{"compound": "OCH3-covered SiO2(101) in the α-cristobalite phase with an areal density of 4.9 OCH3/nm²", "system": "reaction RuO4 → RuO4* (with its Ru=O added across a bond of the surface's Si, which opens), cell footprint 1.63 nm², gas pressure set to 10 Pa", "method": "transition-state theory on HSE06-D3(BJ)//r2SCAN+rVV10", "remark": "r2SCAN+rVV10 missed its lab check on sticking probabilities; the product can fall back, so it assumes a further step that takes 1 s; the product is barely a minimum; with estimated vibrations", "log₁₀ of the net reaction rate per surface site (s⁻¹) at 150 °C, side reactions ignored": -34.7, "log₁₀ of the net reaction rate per surface site (s⁻¹) at 250 °C, side reactions ignored": -30.6, "log₁₀ of the net reaction rate per surface site (s⁻¹) at 350 °C, side reactions ignored": -27.9, "log₁₀ of the net reaction rate per surface site (s⁻¹) at 450 °C, side reactions ignored": -25.9}